r2SCAN meta-GGA run on GeSeS in I212121, temperature: 300, carriers: holes, doping: 19 finished: mobility of holes at 300 K by AMSET along the second-best axis = 15 cm²/(V s), share of polar phonons in the pure crystal's scattering of holes at 300 K = 95 %, rate at which polar phonons scatter holes in the pure crystal at 300 K = 87.3 per ps, mobility with 10¹⁹ holes per cm³ at 300 K by AMSET = 19 cm²/(V s), conductivity with 10¹⁹ holes per cm³ at 300 K by AMSET = 30 S/cm, peak power factor with holes at 300 K by AMSET along the best axis = 11.2 μW/(cm K²)